First-principles data

According to LDA, Ga4AlIn3Sb8 in R3m has a volume per atom of 29.9 A^3/atom.

According to PBE, a (10-10)-oriented TaHfC2 surface in R-3m (5.6 Å thin film) has a mean NN distance of 2.078 angstrom, a vertical distance between the film's topmost and bottommost nuclei of 4.442 angstrom and a shortest nearest-neighbor distance of 1.985 angstrom.

According to PBE, Al substituting for Pt in a sheet of platinum(IV) sulfide (PtS2) (25% Al substitution) (remark: doubtful: the moment doesn't fit the electron count, so bands are partly filled on this k-mesh) has a total magnetization of the cell of 0.834 μ_B and a largest single-site spin moment (m_max) of 0.066 μ_B.

At the PET-MAD-S 1.6 (machine-learned potential) level, the neutral Sb vacancy (5-fold site) in Cu2SrSb2 in P4/nmm (30-atom cell, chemical potentials of the pure elements) shows a formation energy of 2.80 eV.

According to PET-OMat-S (machine-learned potential), In3Ga2Al3P7N in Cm has a ΔHf of -0.35 eV per atom.

According to PBEsol, Hf2SrBaO6 in Imm2 has a lattice parameter a of 5.813 angstrom, a unit-cell parameter b of 8.185 angstrom, a lattice parameter c of 5.826 angstrom, a D_calc of 8.122 g cm⁻³, a mean NN distance of 2.178 angstrom and an average distance between Hf and its 6 nearest neighbours of 2.072 angstrom.

At the PBEsol level, a (10-10)-oriented ScLi6Na surface in R-3m (4.3 Å thin film) shows a mean NN distance of 2.912 angstrom, a vertical distance between the film's topmost and bottommost nuclei of 5.585 angstrom and a shortest nearest-neighbor distance of 2.754 angstrom.

In experiments on undoped Si3N4 (amorphous), the band gap is 5.0 eV (298 K). At the HSE06@PBE level, the neutral N self-interstitial in beta-silicon nitride (28-atom supercell) (remark: doubtful) shows a calculated largest Eg near the Fermi energy of 2.227 eV.

According to HSEsol, a freestanding sheet of LaOBiS2 has an E_vac − E_CBM of 4.37 eV.

At the r²SCAN level, the neutral Si vacancy in cubic trivanadium silicide (32-atom supercell) (remark: doubtful: the average over energy may be far from the value at the Fermi level itself, and can even change the other way) shows an average DOS within approximately ±0.4 eV of the Fermi level of 1.176 states/eV per atom.

According to PBEsol, a (010)-oriented W2VCN2 surface in Amm2 (7.1 Å thin film) has an average DOS within approximately ±0.2 eV of the Fermi level of 0.531 states/eV per atom.

At the r²SCAN level, a (11-20)-oriented AlNbTiC surface in P-3m1 (7.7 Å thin film) shows a workfunction of 3.37 eV.